Zn4MnTe5 (I-4) was studied in r2SCAN+SOC, where its MAE per unit volume equals 0.013 MJ/m³ and its magnetocrystalline anisotropy energy equals 0.024 meV per magnetic atom.

Within r²SCAN, PtNi₃Ge₄ (Pm, No. 6) is found to have a 3d orbital population per Ni atom (occupied states) of 8.9, a mean energy of the filled nickel 3d states measured from the Fermi level of -2.50 eV, a 5d orbital population per Pt atom (occupied states) of 8.9, a mean energy of the filled platinum 5d states measured from the Fermi level of -4.50 eV, a 4s orbital population per Ge atom (occupied states) of 1.5 and a mean energy of the filled germanium 4s states measured from the Fermi level of -9.25 eV.

Within r²SCAN, TaCu₂LaRa₂O₈ (P4/mmm, No. 123) is found to have a convex hull distance ΔE_hull of 0.0 meV/atom, an E_coh per atom of 5.83 eV/atom, a theoretical density of 8.64 g/cm^3 and an E_form (SOC) of -2.592 eV/atom.

Na2MgZrTe4 (P2/m) was studied in HSE06, where its calculated band-gap energy equals 0.67 eV.